DFT (PBEsol) run on Y2Cu3GaGe4 (P-4m2), neutral Ge vacancy (site 2 of 3), 30-atom simulation cell finished: N(E) within ~0.4 eV of E_F = 0.277 states/eV per atom
r2SCAN+SOC run on Ba3MgO (Pm-3m), N at the O position, substitution level 1/8 finished: N(E) within ~0.4 eV of E_F = 0.860 states/eV per atom
vdW-DF3-opt2 run on La3Pt2Zn4 (C2/m) finished: N(E) within ~0.4 eV of E_F = 0.732 states/eV per atom
hybrid DFT (HSE06) run on NbZn3 (P-6m2) finished: N(E) within ~0.4 eV of E_F = 0.496 states/eV per atom
DFT (PBEsol) run on Ti2Fe2RhPtAl2 (P-4m2), Ru substituting for Rh, 1 in 4 (remark: doubtful: the cells may be in different spin or electronic states, so their differences needn't come from the stated change) finished: N(E) within ~0.4 eV of E_F = 0.416 states/eV per atom, spin polarisation in the vicinity of the Fermi level = 7.81 %, M_tot per cell = 0.503 μB, highest spin magnetic moment among all atomic sites = 0.672 μB
r2SCAN-L run on Rh2CuSi (Fm-3m) finished: N(E) within ~0.4 eV of E_F = 0.450 states/eV per atom
DFT (r2SCAN) run on Ba3Ca (C2/m) finished: N(E) within ~0.4 eV of E_F = 1.614 states/eV per atom
DFT (LDA) run on NiCuGa4 (Fmmm) finished: N(E) within ~0.4 eV of E_F = 0.426 states/eV per atom
r2SCAN+D4 run on LaAg5 (F-43m) finished: N(E) within ~0.4 eV of E_F = 0.482 states/eV per atom
DFT (PBEsol) run on CaMg2Cu4 (I4/mmm), neutral Ca vacancy, 28-atom cell finished: N(E) within ~0.4 eV of E_F = 0.362 states/eV per atom
SCAN run on MgLa2 (Fmmm) finished: N(E) within ~0.4 eV of E_F = 1.142 states/eV per atom
vdW-DF-cx run on SrCu3O4 (Pm-3n), Ga at the Cu position, substitution level 1/12 finished: N(E) within ~0.4 eV of E_F = 0.388 states/eV per atom
vdW-DF2 run on niggliite (PtSn), Ti at the Pt position, substitution level 1/16 finished: N(E) within ~0.4 eV of E_F = 0.433 states/eV per atom
DFT (PBEsol) run on HfPd14Ag (P4/mmm), neutral Pd vacancy (site 3 of 5), 32-atom simulation cell finished: N(E) within ~0.4 eV of E_F = 1.151 states/eV per atom
rev-vdW-DF2 run on 2H-NbSe2 (P63/mmc), Mg substituting for Nb, 1 in 8 finished: N(E) within ~0.4 eV of E_F = 0.640 states/eV per atom
DFT (r2SCAN) run on Ti3Au2In (P4/mmm), neutral Ti on the In site, 24-atom simulation cell finished: N(E) within ~0.4 eV of E_F = 0.758 states/eV per atom, spin polarisation in the vicinity of the Fermi level = 13.75 %, highest spin magnetic moment among all atomic sites = 1.004 μB